DFT results

| formula | symmetry | system | functional | remark | result |
|---|---|---|---|---|---|
| Ga6NP3As2 | P1 | Se substituting for P (site 1 of 3), 1 in 6 | r2SCAN | - | unit cell dimension a 3.848 Å; cell length b 6.600 Å; length of lattice vector c 10.13 Å; doped-site bond distance d_avg, averaged over the 4 nearest neighbours 2.549 Å; relative change in volume per atom 2.148 % |
| RhPt2Ni2Al5 | - | (110)-oriented slab, approximately 8 Å thick, indexed in the ordered unit cell, with Ir on the outermost Pt sites | r2SCAN | - | work function 4.83 eV |
| C15 ScAl2 | - | Cd substituting for Al, sublattice concentration 1/16 | r2SCAN | - | electronic DOS in a window of about ±0.4 eV centered on the Fermi energy 0.544 states/eV per atom |
| Mg2CdZnS4 | Cm | (010) surface, 6.0 Å film | r2SCAN | - | IP 6.42 eV |
| TiMo4S8Se2 | - | W substituting for Mo (site 2 of 4) in a sheet, sublattice concentration 1/8 | PBEsol | doubtful | E_vac − E_CBM 5.59 eV |
| ordered Hf0.5Zr0.5Si | Pmc21 | - | r2SCAN | - | volume 17.3 Å^3/atom |
| AgAlTeSe | I212121 | - | HSE06 | - | calculated band gap E_g 1.65 eV |
| Ga3AlAsSb3 | Pmm2 | Pb substituting for Ga (next to 4 Sb), 1 in 12 | PBEsol | - | energy of substitution 1.34 eV |
| Ti3Al | P63/mmc | Nb substituting for Al, sublattice concentration 1/6 | r2SCAN | - | unit cell dimension a 5.776 Å; length of lattice vector c 4.647 Å; doped-site bond distance d_avg, averaged over the 12 nearest neighbours 2.879 Å; relative change in volume per atom 1.341 % |
| Y5SnSi2 | I4/mcm | neutral Sn-site vacancy, 32-atom supercell | PBEsol | doubtful: it relaxed to a cell whose proportions differ from the given one's by over 8% | electronic DOS in a window of about ±0.4 eV centered on the Fermi energy 1.165 states/eV per atom |
| AuCu2Sn4 | - | (0001) film, about 9 Å thick (on the ordered crystal's own axes) | WC | - | electronic DOS in a window of about ±0.2 eV centered on the Fermi energy 0.484 states/eV per atom |
| La5PtZn4 | P4/mmm | - | r2SCAN | - | electronic DOS in a window of about ±0.2 eV centered on the Fermi energy 0.921 states/eV per atom |
| HfPd3 | Pm-3m | neutral Pd-site vacancy, 32-atom cell, Hf-rich growth conditions | r2SCAN | - | formation enthalpy 1.27 eV |
| MgAg2TiS4 (100) surface | I-4 | 5.6 Å thick film | HSE06 | - | surface energy 0.34 J/m^2 |
| delta′-Ti2N | - | Bi substituting for Ti, sublattice concentration 1/20 | r²SCAN+SOC | - | electronic DOS in a window of about ±0.4 eV centered on the Fermi energy 0.545 states/eV per atom |
| Co6PdNi | P3m1 | - | SevenNet-0 (machine-learned potential) | - | B_0 200 GPa |
| Na2Tl3Br5 | - | (100)-oriented slab, film thickness ~13 Å, plane indexed on the ordered lattice | HSE06 | - | calculated band gap E_g 3.37 eV |
| HgIn4As4Se | R3m | - | HISS | - | calculated E_g^dir 0.556 eV |
| ZrTa2Si2 | P4/mbm | - | HSE06 | doubtful: it includes the strain energy of another functional's geometry | enthalpy of formation -0.75 eV atom⁻¹ |
| Fe4Ir | I4/m | - | PBEsol | - | wavenumber of the lowest-lying optical phonon at the Brillouin zone centre (negative if imaginary) 166.8 cm⁻¹ |
| BaPbHf2O6 | Amm2 | neutral Pb-site vacancy, 40-atom supercell | AM05 | - | calculated largest E_g near the Fermi energy 4.005 eV; calculated energy gap between occupied and unoccupied states 0.000 eV |
| Pd4Te (110) surface | P-421c | 15.2 Å thick film | HSE06 | doubtful: it includes the strain energy of another functional's geometry | surface energy 1.06 J/m^2 |
| Y4SiPTe2 | P2/m | neutral P-on-Si antisite defect, pure-element reservoirs, 32-atom supercell | PET-OMAD-S (machine-learned potential) | - | formation enthalpy -1.82 eV |
| Au6Si | P4/mmm | - | LDA | - | electronic DOS in a window of about ±0.4 eV centered on the Fermi energy 0.316 states/eV per atom |